Computed values

Compound & Space group & Theory & Result \\
\hline
Au₂Pd₂Gd & C2/m & r2SCAN & first-step N₂ uptake by mass 1.0 % \\
Cr4NiAs5 & C2 & r2SCAN & E_f -0.33 eV atom⁻¹ \\
LiWN2 & P63/mmc & r2SCAN & shear modulus G 90 GPa; Young's modulus E 231 GPa \\
MoNbCo₂O₈ & P1 & r2SCAN & E_f -1.99 eV atom⁻¹ \\